We ran rev-vdW-DF2//r2SCAN+rVV10 on the reaction HfI4 → HfI4* (between the inhibitors) at a full inhibitor layer of ethanol (bound by EtOH → C2H5O* + ½ H2; 5.7 per nm²), less one molecule per cell, on clean Ru(0001) (supercell area of 1.57 nm²) (remark: not checked against measurements; the inhibitors move aside, over an unknown barrier; the top may be a constrained point on the way into the layer) and found that its transition-state energy relative to the separated reactants is -0.39 eV.